First-principles data

Task: estimate the scalar-relativistic r2SCAN result for the sodium–tellurium neutral-atom pair in isolation (vs. E$_{cm}$, classical scattering on the repulsive part of V(r), lowest state found) (remark: not checked against measurements).
Answer: transport cross-section σ$_{tr}$ at E = 100 eV 3.65 Å², transport cross-section σ$_{tr}$ at E = 300 eV 2.21 Å² and transport cross-section σ$_{tr}$ at E = 1000 eV 1.09 Å²